Q: What does GGA-PBEsol give for monoclinic Ti3CuAl2 (space group P2/m)?
A: The net moment is 0.00 μB per atom.

Task: estimate the PBE+D3(BJ) result for a two-dimensional crystal of rhombohedral VCl3 (space group R-3) (2L).
Answer: net moment 0.50 μB per atom

Task: estimate the GGA-PBEsol result for tetragonal CoPtPdNi (space group P4mm).
Answer: net moment 0.82 μB per atom

Q: What does GGA-PBEsol give for DyLuZn17 (space group R3m)?
A: The net moment is 0.25 μB per atom.